{"compound": "tetragonal ordered Sr2Sb0.5As0.5", "space_group": "P4/mmm, #123", "system": "Y_Sr, site fraction 1/16", "method": "r2SCAN", "substitution energy E_sub [eV]": 0.8}
{"compound": "hexagonal AgPt3", "space_group": "P-6m2, #187", "system": "Au_Ag, site fraction 1/9", "method": "r2SCAN+SOC", "remark": "doubtful: it includes the strain energy of another functional's geometry", "substitution energy E_sub [eV]": 0.1}